trigonal Dy₂TeO₆ (P321) was studied in r2SCAN meta-GGA, where its mean surface energy of the equilibrium shape equals 1.30 J/m², its flatness of the equilibrium shape equals 1.06, its elongation of the equilibrium shape equals 1, its sphericity of the equilibrium shape equals 0.94 and its formation energy of a 5 nm particle equals -2.657 eV per atom. Within r2SCAN meta-GGA, trigonal Ti₂Hg₂N (P3̄m1) is found to have a mean surface energy of the equilibrium shape of 1.11 J/m², a share of the equilibrium shape on its main form of face of 40 %, a flatness of the equilibrium shape of 1.23, an elongation of the equilibrium shape of 1, a sphericity of the equilibrium shape of 0.89 and a formation energy of a 5 nm particle of -0.752 eV per atom. orthorhombic Rb₂B₉C₂N₇ (Amm2) was studied in r2SCAN meta-GGA, where its mean surface energy of the equilibrium shape equals 0.61 J/m², its share of the equilibrium shape on its main form of face equals 71 % and its flatness of the equilibrium shape equals 5.84. SrLa3Ga6 (Amm2) was studied in r2SCAN meta-GGA, where its mean surface energy of the equilibrium shape equals 0.69 J/m², its flatness of the equilibrium shape equals 2.1, its elongation of the equilibrium shape equals 1.05 and its formation energy of a 5 nm particle equals -0.549 eV per atom. Within r2SCAN meta-GGA, hexagonal SrGaC₃ (P6/mmm) is found to have a mean surface energy of the equilibrium shape of 1.03 J/m², a share of the equilibrium shape on its main form of face of 50 %, a flatness of the equilibrium shape of 3.18, an elongation of the equilibrium shape of 1, a sphericity of the equilibrium shape of 0.77 and a formation energy of a 5 nm particle of -0.136 eV per atom. orthorhombic Cs₂B₉C₂N₇ (Amm2) was studied in r2SCAN meta-GGA, where its mean surface energy of the equilibrium shape equals 0.53 J/m², its share of the equilibrium shape on its main form of face equals 73 % and its flatness of the equilibrium shape equals 6.4. Within r2SCAN meta-GGA, hexagonal Ca₂Ir₂I (P6̄m2) (face: (0 0 1)) is found to have a mean surface energy of the equilibrium shape of 0.59 J/m², a share of the equilibrium shape on its main form of face of 51 %, a flatness of the equilibrium shape of 3.11, an elongation of the equilibrium shape of 1, a sphericity of the equilibrium shape of 0.76 and a formation energy of a 5 nm particle of -0.763 eV per atom. tetragonal CsNdTi₂O₆ (P4/mmm) was studied in DFT (PBEsol), where its mean surface energy of the equilibrium shape equals 0.44 J/m², its share of the equilibrium shape on its main form of face equals 46 %, its flatness of the equilibrium shape equals 2.75, its elongation of the equilibrium shape equals 1 and its formation energy of a 5 nm particle equals -2.979 eV per atom.